Within LDA, VW(010) surface [Cmmm] (8.8 Å thick film) (remark: doubtful: it includes the strain energy of another functional's geometry) is found to have a surface energy of 3.2 J m⁻². Within PBEsol, a neutral vacant nickel site (Va_Ni) in CoNiPt2 [P2/m] (32-atom supercell) is found to have an average outward movement of the atoms coordinating the defect site of -0.017 Å and a largest atomic shift in the host crystal of 0.038 Å.